## monoclinic HfO$_{2}$ [P2$_{1}$/c, No. 14], point defect Ta$_{\mathrm{i}}$, net spin moment: 1 μB for charge +2, 0 μB for charge +1
r2SCAN results
remark: the host also self-traps holes; from an extrapolated curve; such barriers missed their lab check, and real ones can be far lower
classical barrier to hole trapping by the defect in charge state +1, from configuration-coordinate curves: 2.35 eV

## Pd single atom on pristine 1T-phase HfS$_{2}$ monolayer, free-standing, adsorption configuration, supercell of 48 atoms excluding the adatom
HSE06+rVV10 on r²SCAN+rVV10 geometries results
ε$_{HOMO}$ relative to E$_{vac}$ on the atom's side: -6.66 eV
lowest unoccupied molecular orbital (LUMO) energy with respect to the vacuum on the atom's side of the sheet: -4.77 eV

## amorphous InGaZnO4 of low density (4.75 g/cm³), In atom (bonded to 4 O at 2.03 to 2.16 Å), defect-free, quenched sample 1
LAK on r²SCAN geometries results
remark: such values missed their lab check, which had only other elements; a learned potential made the glass
indium-115 quadrupolar coupling C_Q: -357 MHz

## wurtzite ZnO, point defect Ni$_{\mathrm{Zn}}$, charge +1, spin 3/2, about C3v symmetry, nucleus: Zn with 4 O at 1.96 to 2.03 Å, 3.22 Å from the atom with the most spin, mean of 3 alike
DD-PBE0 on HSE06 geometries results
quadrupole coupling constant of ⁶⁷Zn: 10.5 MHz
∫(ρ↑ − ρ↓) dV over the atom's Voronoi cell: 0.003 electrons